Compound & Symmetry & Case & Method & Magnetic moment of the chromium atom on the lattice site closest to the fault [Bohr magnetons] & Local magnetic moment on Cr in the bulk-like region away from the fault [Bohr magnetons] \\
\hline
Ru & P63/mmc & Cr on Ru's site at the I1 stacking fault on (0001) & r²SCAN & 2.23 & 1.84 \\
Ta & Im-3m, #229 & Ta-site Cr at the energy barrier top for 1/2[1-11] shear on (110) & r²SCAN & 2.41 & 2.48 \\